Calculated properties

DFT (r2SCAN) run on chalcopyrite CdSnAs2 (I-42d) finished: D_calc = 5.58 g/cm3, energy relative to competing phases = -63 meV atom⁻¹, cohesion energy = 2.72 eV atom⁻¹ [measured: density 5.72 g/cm³ (chalcopyrite)]